First-principles data

When the reaction Si-C + H2 → Si-H + H-C of one molecule with one Si-C bond in amorphous silicon oxycarbide with 9% C and no H (modelled as Si42C10O64) (at one 1.92 Å bond picked as typical, with the attacked Si bonded to 2 O and 2 C, and the leaving C to 4 Si at angles of 100°, 110° and 113° to the bond, at the transition state) is calculated with r2SCAN+rVV10 (remark: the glass is a bond-switching model; other bonds change too), the Bader effective charge of the Si being attacked is 3.00 e, the Bader charge on the leaving C atom is -2.34 e, the Bader charge on the attacking H atom of the molecule is -0.45 e and the net Bader charge on the transferring H is 0.05 e.
When C2H2 adspecies on the Si termination of TaSi2(10-12) is calculated with rev-vdW-DF2 (remark: this method missed its lab check), the energy of adsorption (negative = exothermic) is -2.63 eV and the E_form using CH4 gas and H2 gas as references is 1.87 eV.
We ran r2SCAN+rVV10 on Hf single atom + 2 V_S (adjacent, both top layer) in free-standing 1H-MoS2 monolayer (remark: this method missed its lab check) and found that its adsorption energy at the most stable site, relative to the isolated atom (positive = bound) is 7.10 eV, its relative energy of the permeation transition state (reference: isolated atom) is -3.02 eV, its most favourable site energy per Hf atom relative to bulk Hf is -0.41 eV, its ΔETS for passing through the sheet (ref. bulk Hf) is 3.66 eV, its energy at the most stable site relative to an adatom on the pristine sheet is -4.30 eV and its energy change from an adatom on the pristine sheet to the transition state for crossing the sheet is -0.23 eV.
We ran HSE06 on interstitial O in amorphous Ga-Zn oxide (Ga:Zn = 1:2) (at a site where it rests at charge 0 as a peroxide ion, with O bonded to Ga at 1.89 Å, Zn at 2.03 Å, and O bonded to Zn at 2.05 Å, Zn at 2.23 Å, Zn at 2.24 Å, Fermi level at the conduction band minimum, against ½O2) (remark: a learned potential made the glass; not checked against measurements, and a related check on crystals missed; one site in one model) and found that its formation energy in charge state 0 is 0.65 eV and its formation energy in charge state -2 is -2.10 eV.
When the reaction SiH2(NEt2)2 → SiH(NEt2)2* + H* (SiH2(NEt2)2 = bis(diethylamino)silane) at a full inhibitor layer of (dimethylamino)trimethylsilane (bound by SiMe3(NMe2) → SiC5H14N* + ½ H2; 2.0 per nm²) on bare molybdenum(110) (1.54 nm² cell) is calculated with optB88-vdW//r2SCAN+rVV10 (remark: not checked against measurements; the inhibitors move aside, over an unknown barrier; the top may be a constrained point on the way into the layer), the transition-state energy relative to the separated reactants is -0.11 eV.
We ran r2SCAN on r2SCAN+rVV10 geometries on a surface N atom (bonded to 2 H and Si, and to Ru of the adsorbate; donating an H bond to N; 0.1 Å above the adsorbate-free surface's top heavy atom) beside the adsorbed product of the step Ru(chd)(CO)3 → Ru(chd)(CO)2* + CO (chd = 1,3-cyclohexadiene) on β-Si3N4(0001) surface with 6.0 NH2 and 6.0 NH groups per nm² (coverage 0.67 per nm²) (remark: the product may have lower forms) and found that its ground-state QTAIM charge of N is -1.54 e and its net Bader charge of the core-ionized nitrogen atom, core-hole charge included is -1.43 e.
When the gas-phase reaction RhCp(CO)2 + NH3 → Rh(NH2)(CO)2 + CpH is calculated with CCSD(T)//PBE0-D3(BJ) (remark: not checked against measurements), the ΔH_298K for the reaction is 189.2 kJ mol⁻¹.
We ran ωB97M-V/SMD//B3LYP-D4 on the fourth transition state in the aqueous cleavage of the Si-N bond of Si(NHSiH3)(NH2)2-NH2 (a cluster model of silicon nitride) by acid hydrolysis with H3O⁺ (3 further explicit waters, etchant at 1 mol/L, associative path; at this point: Si-N breaks) and found that its WBI of the Si–N bond to the leaving group is 0.10, its IAO charge on the central Si atom is 1.81 e and its intrinsic atomic orbital (IAO) charge of the departing nitrogen is -0.85 e.
We ran LC-ωPBE-D3(BJ)/SMD//B3LYP-D4 on the breaking of the Si-O bond in a cluster model of SiO2, Si(OH)3-OSiH3, on reaction with HF in the aqueous phase (1 further explicit water, etchant at 1 mol/L, associative path) (remark: this method missed its lab check; in ωB97M-V/SMD it lies below a neighboring minimum, so is no barrier from that side) and found that its G_rel of the 3rd TS (Si-O bond-breaking step, T = 25 °C, zero at isolated reactants) is 38.7 kJ mol⁻¹.
We ran r²SCAN on the (21-33) twin boundary in hcp Re and found that its shortest rhenium-rhenium distance is 2.55 Å.
When an (100)-oriented 180° domain boundary in polar orthorhombic HfO2, space group Pca2_1 (with the tetragonal pattern kept and the polar layers in register, strained across the polar axis by +3% along a and 0% along b) is calculated with HSE06 on r2SCAN+rVV10 geometries (remark: not checked against measurements), the DW energy is 191.5 mJ/m² and the barrier for the whole wall to move one step, with oxygen staying in its cation tetrahedron is 119.2 mJ/m².
When GeH4 adsorbed on AlN(0001), with NH2 on three in four of the top Al atoms and NH3 on the rest (coverage 1.00 per nm², intact) is calculated with HSE06-D3//r2SCAN+rVV10 (remark: not checked against measurements; the slab has an unscreened polarization field), the adsorption energy, defined as E(adsorbate/surface) − E(surface) − E(free adsorbate) is -0.27 eV.